First-principles data

Calculations on Fe₇Sn₈ (P2/m, #10) with DFT-r2SCAN yield a compression modulus of 84 GPa.

With DFT-r2SCAN, we obtain for Sr₂Ir₃Sb₄ (Fmmm, #69) an ω_p of 2.54 eV, a Fermi velocity v_F (rms) of 3.20 ×10⁵ m/s, an electrical resistivity times electron MFP of 26.5 ×10⁻¹⁶ Ω m², a minimum unscreened plasma frequency of 1.78 eV, a maximum plasma energy ħω_p of 3.56 eV and a product of bulk resistivity and mean free path (ρ_0λ) along the optimal axis of 14.3 ×10⁻¹⁶ Ω m².

With DFT-r2SCAN, we obtain for RbNiPaS3 (Cmcm) a calculated direct gap E_g,dir with spin-orbit coupling included of 0.58 eV.

With DFT-r2SCAN, we obtain for C14H15FN4O4 (P-1) an E_g (r2SCAN, no SOC) of 3.24 eV.

With r²SCAN+U+rVV10, we obtain for NaCu₂ZrCl₈ (P1̄, #2) an average Na Bader charge of 0.89 e, an average Cu Bader charge of 0.84 e, an average Zr Bader charge of 2.45 e and an average Cl Bader charge of -0.63 e.

With DFT-r2SCAN, we obtain for Sr₂AgAu₄Zn₃ (P4̄m2, #115) a ΔE_f of -0.51 eV/atom.

Calculations on NbPt9In2 (P4/mmm) with DFT-r2SCAN yield a product of resistivity and electron mean free path along the least favourable axis of 28.2 ×10⁻¹⁶ Ω m².

With r²SCAN+U, we obtain for CuMgPdF6 (P42nm) a magnetic moment of 0.00 μ_B/atom.

Calculations on Ba₄GeSeBr₂ (P2/m, #10) with r²SCAN+rVV10 yield an ε_1 at 633 nm of 5.2 and an absorptive part ε_2 of the complex permittivity for 633 nm light of 3.3.

With DFT-r2SCAN, we obtain for TlErF₄ (Cmcm, #63) a ΔE_f of -3.59 eV/atom.

Calculations on In (Cmce, #64) with DFT-r2SCAN yield an In-5s N(E_F) per eV per In atom of 0.035 and an In-5p N(E_F) per eV per In atom of 0.18.

With r²SCAN+rVV10, we obtain for CaBi₂Cu₂O₄Se₂ (I4/mmm, #139) an ε_1 at 633 nm of 3.5 and an absorptive part ε_2 of the complex permittivity for 633 nm light of 1.3.

Calculations on YScRh₂ (P4/mmm, #123) with DFT-r2SCAN yield a main component V_zz of the EFG tensor at Y of -2.78 ×10²¹ V/m², an electric field gradient asymmetry η at the yttrium nucleus of 0.00, a main component V_zz of the EFG tensor at Sc of 0.07 ×10²¹ V/m², an electric field gradient asymmetry η at the scandium nucleus of 0.00, a Sc NQCC (absolute value) of 0.346 MHz and a highest nuclear quadrupole resonance frequency of scandium of 0.074 MHz.

With r²SCAN+rVV10 shifted to the HSE06 gap, we obtain for C18H12Br2 (P21/c) a static refractive index n(0) of 2.07, a high-frequency dielectric constant of 4.29, a refractive index n (λ = 589 nm) of 2.37, a long-wavelength Δn of 0.160, a birefringence value (Δn) at λ = 589 nm of 0.433 and a direct absorption onset at α = 1 μm⁻¹ of 2.23 eV.

With r²SCAN shifted to the HSE06 gap with spin–orbit coupling, we obtain for C₇H₆K₃N₃O₄PbS₃ (P2₁/m, #11) a direct absorption onset at α = 1 μm⁻¹ of 4.29 eV, a calculated energy difference ΔE (absorption onset minus band gap) of 0.03 eV, a direct absorption onset at α = 10 μm⁻¹ of 4.47 eV, a direct absorption coefficient at 589 nm of 0.00 per μm and a theoretical maximum power conversion efficiency of a 0.5 μm thick solar cell from direct absorption of 0.0 %.

Calculations on Ca3Cu7Ge4 (Imm2) with DFT-r2SCAN yield a CIE L* of 77, an a* of 1, a CIELAB yellow-blue coordinate b* of 0.00 and a chroma (C*_ab) of 1.

With DFT-r2SCAN, we obtain for Nb3Sb2S6 (P63/mcm) a compression modulus of 72 GPa.

With DFT-r2SCAN, we obtain for Ni₂P (Pnma, #62) a hyperbolic bandwidth of 0.00 eV and an interband ε_2 averaged over 800–2500 nm of 25.

With r²SCAN shifted to the HSE06 gap, we obtain for Li2SrTa2O7 (I4/mmm) a static refractive index n(0) of 2.00, a high-frequency dielectric constant of 4.00, a refractive index n (λ = 589 nm) of 2.04, a long-wavelength Δn of 0.029, a birefringence value (Δn) at λ = 589 nm of 0.025 and an Abbe number of 32.

With DFT-r2SCAN, we obtain for Ho₃Al₅O₁₂ garnet an energy separation between the two highest valence bands of 0.00 eV.

With DFT-r2SCAN, we obtain for Mg₄Zn₂Al (R3̄m, #166) a main component V_zz of the EFG tensor at Al of 0.06 ×10²¹ V/m², an electric field gradient asymmetry η at the aluminum nucleus of 0.00, an Al NQCC (absolute value) of 0.211 MHz and a highest nuclear quadrupole resonance frequency of aluminum of 0.063 MHz.

With r²SCAN+U, we obtain for ZnMn₂O₄ (I4₁/a, #88) a valence-band hole effective mass within the ab plane of 1.8 m_0 and a hole eff. mass (c direction) of 9.4 m_0.

With r²SCAN+U, we obtain for Sr₂NiRuO₆ (I4/m, #87) a d_NN(Ru–O) of 1.91 Å, a d_NN(Ni–O) of 2.02 Å and a d_NN(Sr–O) of 2.60 Å.

With DFT-r2SCAN, we obtain for Nb₃AsS₃ (P6₃/m, #176) (remark: metallic, and in good metals electrons carry most of the heat) a bulk/shear modulus ratio of 1.67, a P-wave velocity V_P of 5.65 km/s, a S-wave velocity V_S of 3.26 km/s, a mean acoustic wave velocity of 3.62 km/s, a Debye temperature T_D of 395 K and a κ_ph,min of 0.91 W/mK.